[r2SCAN meta-GGA] URh2GaSi (P4/nmm): formation enthalpy = -0.8 eV/atom